When AlGa2ScN4 (space group P-4m2, #115) is calculated with DFT-r2SCAN, the lattice constant a is 3.230 Å, the lattice constant c is 9.125 Å, the density is 4.663 g/cm³, the mean distance to the nearest neighbour is 1.958 Å, the shortest distance from N to its first shell of neighbours is 1.906 Å and the longest distance from N to its first shell of neighbours is 2.072 Å.
When Ga2CuAgO4 (space group P-6m2, #187) (at 4.5 GPa) is calculated with DFT-HSE06, the lattice constant a is 2.956 Å, the lattice constant c is 11.84 Å, the density is 6.946 g/cm³, the mean distance to the nearest neighbour is 1.939 Å, the shortest distance from O to its first shell of neighbours is 1.841 Å and the longest distance from O to its first shell of neighbours is 2.078 Å.